Task: estimate the HSE06 result for nitrogen at the antimony position in PtSiSb (Pbca).
Answer: transition level above valence band (-1/-2) 0.34 eV and transition level below conduction band (-1/-2) 0.05 eV

Q: What does r²SCAN give for Sc4IrAu2Zn (R-3m)?
A: The field gradient Vzz (Ir) is 5.26 ×10²¹ V/m², the field gradient's asymmetry (Ir) is 0.00, the quadrupole coupling size (Ir) is 104 MHz, the highest NQR line (Ir) is 51.9 MHz, the field gradient Vzz (Au) is 1.78 ×10²¹ V/m² and the field gradient's asymmetry (Au) is 0.00.

Q: What does r2SCAN+rVV10 with HSE06 band edges give for the hexagonal AlN(10-10)/tetragonal CuAlS2(101) heterointerface?
A: The valence offset (film less substrate) is -1.63 eV and the conduction offset (film less substrate) is 0.88 eV.

Task: estimate the r²SCAN result for Pd2AuSe3 (P-3m1).
Answer: field gradient Vzz (Au) -6.65 ×10²¹ V/m², field gradient's asymmetry (Au) 0.00, quadrupole coupling size (Au) 87.9 MHz and highest NQR line (Au) 44.0 MHz

Task: estimate the r2SCAN+rVV10 result for the cubic InP(100)/cubic GaAs(100) interface, lattice match 2.
Answer: work of separation 2.19 J/m² and interface dipole -0.07 eV

Q: What does r2SCAN with HSE06 band edges give for antisite tantalum on the magnesium sublattice in corundum-type Mg4Ta2O9 (P-3c1) (Wyckoff 4d, x = 1/3, y = 2/3, z = 0.31)?
A: The transition level below conduction band (-1/-2) is 0.14 eV.

Task: estimate the r2SCAN with HSE06 band edges result for V on Zr's site in ZnZrNb2O8 (P2) (in the growth that favours it most).
Answer: formation energy with Fermi level at valence band top (charge +1) -2.06 eV, formation energy with Fermi level at valence band top (charge 0) 0.37 eV, formation energy with Fermi level at valence band top (charge -1) 3.29 eV and formation energy with Fermi level at valence band top (charge -2) 7.31 eV

Q: What does r²SCAN give for BaCuO2(O2) (P-1) (300 K)?
A: The heat capacity weighted anharmonic linewidth percent of frequency is 2.5.

Task: estimate the r²SCAN result for the 193Ir Mössbauer spectrum of SrTiIr (P4/nmm).
Answer: quadrupole splitting (Ir) -1.93 mm/s, field gradient Vzz (Ir) -12.5 ×10²¹ V/m² and field gradient's asymmetry (Ir) 0.00

Task: estimate the r²SCAN result for Ti6MnIn2 (P-62m).
Answer: mean spins by Hirshfeld partitioning (Mn) 2.27 μB

Task: estimate the r²SCAN result for Sr2Pt2Al (Fdd2).
Answer: field gradient Vzz (Pt) -26.4 ×10²¹ V/m² and field gradient's asymmetry (Pt) 0.86

Q: What does r2SCAN with HSE06 band edges give for S on N's site in Hf3O3N2 (Cm) (site 2a at 0.82 0 0.06, in the growth that favours it most)?
A: The formation energy with Fermi level in mid gap is 1.15 eV.

Task: estimate the r²SCAN result for the 193Ir Mössbauer spectrum of Sc5Ir2 (C2/c).
Answer: quadrupole splitting (Ir) 3.53 mm/s, field gradient Vzz (Ir) 21.4 ×10²¹ V/m² and field gradient's asymmetry (Ir) 0.66

Task: estimate the r2SCAN with spin–orbit coupling result for antiperovskite Fe3SnC (Pm-3m).
Answer: orbital moments (spins along [111], Fe) 0.057 μB

Q: What does r²SCAN give for FeNiRhZn (F-43m) (remark: elastically unstable)?
A: The elastic constant (C11) is 163 GPa, the elastic constant (C12) is 198 GPa and the elastic constant (C44) is 116 GPa.

Task: estimate the r²SCAN result for La2HgGe2 (P4/mbm).
Answer: quadrupole coupling size (Hg) 57.3 MHz, highest NQR line (Hg) 28.7 MHz and field gradient's asymmetry (Ge) 0.03

Task: estimate the HSE06 result for C on La's site in amorphous La2O3 (remark: this method missed its lab check; a learned potential made the glass).
Answer: standard deviation over sites of the vertical level above valence band (charge 0 to +1) 1.01 eV and standard deviation over sites of the vertical level above valence band (charge -1 to 0) 0.20 eV

Q: What does r2SCAN+rVV10 give for 1T-palladium diselenide?
A: The lowest plasmon is 5.53 eV.

Q: What does r2SCAN with HSE06 band edges give for a vacant germanium site in Al2GeSe (I-42d) (remark: further charges may be stable)?
A: The transition level above valence band (0/-1) is 1.08 eV, the transition level below conduction band (0/-1) is 0.73 eV, the transition level above valence band (-1/-2) is 1.14 eV and the transition level below conduction band (-1/-2) is 0.67 eV.

Task: estimate the r²SCAN result for Ca8P2N3 (C2/m).
Answer: volume 23.3 Å³ per atom

Task: estimate the r2SCAN+rVV10 with HSE06 band edges result for a tellurium interstitial in Ge2TeSe (R3m) (under the most favorable growth conditions for the defect) (remark: further charges may be stable).
Answer: formation energy with Fermi level in mid gap 0.45 eV

Q: What does HSE06 with spin–orbit coupling give for holes in ThB2O5 (C2/c)?
A: The highest power factor over relaxation time (600 K) is 50 ×10¹⁰ W/(m K² s) and the highest power factor over relaxation time (900 K) is 61 ×10¹⁰ W/(m K² s).

Q: What does r²SCAN give for LaNi3Si (P4mm)?
A: The elastic constant (C66) is 30.4 GPa.

Task: estimate the r2SCAN with HSE06 band edges result for Cl on O's site in Ca4Nb2O9 (P21/c) (site 4e at 0.17 0.17 0.55) (remark: further charges may be stable).
Answer: transition level below conduction band (+1/0) 0.56 eV